First-principles data

According to rev-vdW-DF2, the band of the bend of OH bonded to Hf and Si (mixed with the bend of OH bonded to Si; motion of the slab's own bonds; 2 modes per cell) at the reacting site after the step Hf-O-H* + SiH3(NiPr2) → Hf-O-SiH3* + HNiPr2 (earlier: HfCl4 binds at O-H and loses Cl as HCl, then H2O replaces the grafted group's Cl with OH, releasing HCl (three times)) on α-cristobalite SiO2(101) with 4.9 single silanols per nm² (1.6 nm² cell) (remark: such values missed their lab check in r2SCAN+rVV10; the product may have lower forms) has an intensity-weighted mean harmonic frequency of 978 cm-1.
At the ωB97X-D3(BJ) level, gaseous RuI2⁺ (sextet, cation of: ruthenium diiodide) (remark: a ground state's spin is unsure) shows a harmonic wave number ν̃ of vibration 1 of 3 in order of increasing energy of 47 cm-1, a harmonic wave number ν̃ of vibration 2 of 3 in order of increasing energy of 237 cm-1 and a harmonic wave number ν̃ of vibration 3 of 3 in order of increasing energy of 303 cm-1.
At the DFT (PBEsol) level, the band of the in-plane vibration of H bonded to three Mo (mixed with the up-and-down vibration of H bonded to three Mo; 4 modes per cell) at the reacting site after the step H2 → H* + H* (H2 dissociates at a bond to H) on clean Mo(110) surface (1.1 nm² cell) (remark: such values missed their lab check in r2SCAN+rVV10; the product may have lower forms) shows an intensity-weighted mean harmonic frequency of 811 cm-1.
At the r2SCAN+rVV10 level, a loss peak (mostly the Si-H stretch of SiH bonded to three C; the higher in wavenumber of 2 such) in the infrared difference spectrum (after less before, reacting groups only, field normal to the surface, 20 cm-1 line width) of the step SiH4(g) → SiH3* + H* (at two bonded surface atoms (bare Si and bare C)) on otherwise H-saturated 4H-SiC(11-20) surface (1.1 nm² cell) (remark: the product may have lower forms) shows a harm. freq. of 2205 cm-1.
At the HSE06 at r2SCAN's lattice level, substitutional carbon complexed with an interstitial nickel atom in c-silicon (charge 0, Cs symmetry, local vibrational mode: the 2nd highest of 3 found about its light atoms) (remark: further local modes may be missing) shows a harmonic frequency calculated in the 64-atom host supercell with one k-point of 594 cm-1.
At the rev-vdW-DF2 level, the band of the symmetric Mo-O stretch of O bonded to Hf and Mo (mixed with the skeletal bend at Hf bonded to seven O; one mode per cell) at the reacting site after the step O-H* + MoO2Cl2 → O-MoO2Cl* + HCl on hydroxylated monoclinic HfO2(-111) with terminal and bridging OH densities of 2.3 and 2.3 nm⁻² respectively (1.3 nm² cell) (remark: such values missed their lab check in r2SCAN+rVV10; the product may have lower forms) shows a harm. freq. of 851 cm-1.
At the DFT (PBEsol) level, the band of the Ge-O stretch of O bonded to Ge and Hf (mixed with the Hf-O stretch of O bonded to Ge and Hf; the higher in wavenumber of 2 such; one mode per cell) at the reacting site after the step O-H* + Hf(NMe2)4 → O-Hf(NMe2)3* + HNMe2 on fully passivated Ge(100)-2×1 with one OH on each dimer atom along one side of the row and one H on each along the other (1.3 nm² cell) (remark: the product may have lower forms) shows a harm. freq. of 845 cm-1.
According to r2SCAN meta-GGA, a missing oxygen atom complexed with an interstitial hydrogen atom in rutile tin dioxide (charge +1, C2v symmetry, local vibrational mode: the 3rd highest of 3) (remark: the H fills the vacancy; may lie within the host's longitudinal optical band) has a harm. freq. of 796 cm-1.
According to RPBE at r2SCAN's lattice, antisite nitrogen on the silicon sublattice in β-silicon nitride in P63/m (charge +2, Cs symmetry, local vibrational mode: the 2nd highest of 4) (remark: may lie within the host's longitudinal optical band) has a harm. freq. of 1135 cm-1.
According to rev-vdW-DF2, the band of the O-H stretch of hydrogen-bonded OH bonded to two Al (one mode per cell) at the reacting site before the step O-MoF5* + H2O → O-MoF4(OH)* + HF (earlier: MoF6 binds at O-H and loses F as HF) on hydroxylated α-Al2O3(0001) with a bridging OH density of 15.3 nm⁻² (1.4 nm² cell) (remark: such values missed their lab check in r2SCAN+rVV10) has a harm. freq. of 3690 cm-1.
According to DFT (PBEsol), the band of the antisymmetric C-H stretch of CH3 bonded to Si (the higher in wavenumber of 2 such; 2 modes per cell) at the reacting site after the step SiMe3(NMe2) → SiMe3* + NMe2* on bare AlN(10-10) (0.9 nm² cell) (remark: the product may have lower forms) has an intensity-weighted mean harmonic frequency of 3062 cm-1.
At the ωB97X-D3(BJ) level, gaseous Ag(N2)⁺ (singlet, cation of: (dinitrogen)silver) shows a harmonic wave number ν̃ of vibration 1 of 4 in order of increasing energy of 163 cm-1, a harmonic wave number ν̃ of vibration 2 of 4 in order of increasing energy of 164 cm-1, a harmonic wave number ν̃ of vibration 3 of 4 in order of increasing energy of 190 cm-1 and a harmonic wave number ν̃ of vibration 4 of 4 in order of increasing energy of 2512 cm-1.